DD-r2SCANH with spin-orbit coupling gives tetragonal Mg2HgCdSe4 (I-42m) a calculated band gap of 2.32 eV.
r2SCAN+rVV10 predicts that tetragonal K2HgSnTe4 (I-42m) has a formation energy of -0.69 eV/atom.
r2SCAN gives rhombohedral HfZr3O (R-3) a density of 8.23 g/cm³, an energy above competing phases of 2 meV/atom, a cohesive energy of 6.47 eV/atom and a states at Fermi level of 0.30 per eV per atom.
r2SCANh predicts that monoclinic Mg7Hg8RhO16 (C2/m) has a calculated band gap of 0.00 eV.